Computed values

1. Ni6In5Sn (R32): BLYP (remark: doubtful: it includes the strain energy of another functional's geometry) energy of mixing from NiSn and NiIn in the P63/mmc structure -1.430 meV/atom